| Crystal | System | Method | Remark | Change in specific resistance relative to the clean grain boundary [fΩ m²] | Resistance-area product [fΩ m²] | Mean electron reflection probability [%] | Landauer–Büttiker conductance per unit area [×10¹⁵ S/m²] |
|---|---|---|---|---|---|---|---|
| bcc Mo Σ3(110) twist GB with F solute | solute in interstitial positions, 4.75 per nm² of boundary area | PBEsol + Landauer transport | the same calculation in r2SCAN missed its lab check on pure metals' clean boundaries; may not be converged | 0.493 | 1.23 | 59.6 | 0.4833 |
| hcp Ru (10-13)[1-210] symmetrical tilt grain boundary containing Mo | on Ru sites, solute coverage 4.5 atoms/nm² | r2SCAN + Landauer transport | this method missed its lab check on pure metals' clean boundaries; may not be converged | 0.079 | 0.398 | 41.1 | 1.034 |
| Si-site Cu in the (112)[1-10] symmetric tilt GB of MoSi2 (C11b) | areal solute density 4.89 atoms/nm² | PBEsol + Landauer transport | the same calculation in r2SCAN missed its lab check on pure metals' clean boundaries; may not be converged; sensitive to the cell, as the crystal has few channels | 3 | 16.7 | 70.7 | 0.04236 |
| P at the Σ3 (111)[1-10] symmetric tilt grain boundary (coherent twin) in fcc Cu | substituting for Cu, 3.01 solute atoms per nm² | r2SCAN + Landauer transport | this method missed its lab check on pure metals' clean boundaries; the solute hardly binds there; the solute's site lies off the boundary plane; may not be converged | 0.213 | 0.238 | 21.0 | 0.8810 |
| Mo-substituted Σ5 (310)[001] STGB (Al site) of CsCl-type RuAl | areal solute density 3.55 atoms/nm² | PBEsol + Landauer transport | the same calculation in r2SCAN missed its lab check on pure metals' clean boundaries; the solute hardly binds there; the solute's site lies off the boundary plane; may not be converged | 0.18 | 2.43 | 76.1 | 0.3136 |
| C at the Σ5 (210)[001] symmetric tilt grain boundary in fcc Rh | interstitial, 1.24 solute atoms per nm² | LAK + Landauer transport | the same calculation in r2SCAN missed its lab check on pure metals' clean boundaries; may not be converged | 0.023 | 0.325 | 43.6 | 1.339 |
| chlorine-containing Σ = 3 (111)[1-10] symmetrical tilt (coherent twin) boundary in face-centred cubic Ir | on Ir sites, solute coverage 5.21 atoms/nm² | LAK + Landauer transport | the same calculation in r2SCAN missed its lab check on pure metals' clean boundaries; the solute changed the boundary's structure; may not be converged | 0.836 | 0.936 | 63.5 | 0.6782 |
| θ-CuAl2 (101)[010] symmetric tilt grain boundary with Co replacing Al | areal solute density 4.34 atoms/nm² | LDA + Landauer transport | the same calculation in r2SCAN missed its lab check on pure metals' clean boundaries; a lower structure of the clean boundary exists; what a magnetic solute adds depends strongly on the functional; the functionals differ on the solute's moment; may not be converged; its magnetic state is unsure | 0.25 | 0.877 | 47.4 | 0.5401 |
| S substituting for Sc at the Σ3 (112)[1-10] symmetric tilt grain boundary in L12 Al3Sc | areal solute density 1.22 atoms/nm² | PBEsol + Landauer transport | the same calculation in r2SCAN missed its lab check on pure metals' clean boundaries; may not be converged | 0.17 | 1.91 | 51.8 | 0.2717 |
| Cl-substituted Σ5 (310)[001] STGB (Ni site) of CsCl-type NiAl | areal solute density 1.29 atoms/nm² | PBEsol + Landauer transport | the same calculation in r2SCAN missed its lab check on pure metals' clean boundaries | 0.217 | 0.773 | 43.7 | 0.5661 |